Computed values

Within r2SCAN, the fcc Cu Σ13 (320)[001] symmetric tilt GB with S at the boundary (substituting for Cu, 1.45 solute atoms per nm²) is found to have a minimum S-Cu distance of 2.23 Å, a Bader charge of the S solute of -0.81 e and a Δδn (normal expansion, relative to clean GB) of 0.01 Å.